{"compound": "goethite (FeO(OH))", "space_group": "Pnma", "method": "DFT-PBE", "mass density [g/cm³]": 4.18, "E_hull (compound itself excluded from the hull) [meV atom⁻¹]": 37, "cohesion energy [eV/atom]": 4.51, "experiment": "density = 4.3 g/cm³ (goethite (α))"}